Computed values

Formula & Symmetry & Case & Method & Remark & Result \\
\hline
Mo3TaS8 & - & 2D sheet, on the lattice of TaMo3Se8 & DFT-r2SCAN & - & D(E) averaged from about 0.2 eV below to about 0.2 eV above EF 0.204 states/eV per atom \\
Sn2Te2SeS & Pm & - & DFT-r2SCAN & - & D(E) averaged from about 0.2 eV below to about 0.2 eV above EF 0.192 states/eV per atom \\
NbTiSr2O6 & P4/mmm & - & DFT-PBE & - & D(E) averaged from about 0.2 eV below to about 0.2 eV above EF 0.190 states/eV per atom \\
W2N & P-31m & - & PW91 & doubtful & D(E) averaged from about 0.2 eV below to about 0.2 eV above EF 0.518 states/eV per atom \\
CoLa2SiO6 & P4/mmm & - & DFT-PBEsol & - & D(E) averaged from about 0.2 eV below to about 0.2 eV above EF 0.240 states/eV per atom; spin polarization around the Fermi energy -71.81 % \\
GeSi & Fm-3m & - & DFT-PBEsol & - & D(E) averaged from about 0.2 eV below to about 0.2 eV above EF 0.435 states/eV per atom; mean Fermi velocity ⟨vF⟩ 13.89 10⁵ m/s; Hill shear modulus 28.89 GPa; VRH-averaged elastic modulus E 78.47 GPa; elastic modulus C11 192.8 GPa; elastic modulus C12 42.02 GPa \\
Ni2PF & R-3m & - & DFT-PBEsol & - & D(E) averaged from about 0.2 eV below to about 0.2 eV above EF 0.374 states/eV per atom; mean Fermi velocity ⟨vF⟩ 2.437 10⁵ m/s \\
TaNbN2 & Pmm2 & +2% biaxial strain in the (001) plane & DFT (LDA) & - & D(E) averaged from about 0.2 eV below to about 0.2 eV above EF 0.056 states/eV per atom \\
AlCuPBr & - & 2D sheet, -1% biaxial strain in its plane & DFT-r2SCAN & doubtful & D(E) averaged from about 0.2 eV below to about 0.2 eV above EF 0.457 states/eV per atom \\
Al2CuNi & Cm & - & LAK & - & D(E) averaged from about 0.2 eV below to about 0.2 eV above EF 0.226 states/eV per atom; mean Fermi velocity ⟨vF⟩ 8.405 10⁵ m/s \\
SnSi4C3Ge2 & R3m & at 6 GPa & GFN1-xTB (tight binding) & - & D(E) averaged from about 0.2 eV below to about 0.2 eV above EF 0.128 states/eV per atom \\
Hg2SnCdSe4 & Pmmm & - & DFT-r2SCAN & - & D(E) averaged from about 0.2 eV below to about 0.2 eV above EF 0.188 states/eV per atom \\